Computed values

crystal & symmetry & theory & density [g/cm^3] & energy relative to competing phases [meV per atom] & E_coh [eV atom⁻¹] \\
\hline
CaHg2Sb2 & I41/amd & DFT-r2SCAN & 6.99 & 57 & 2.01 \\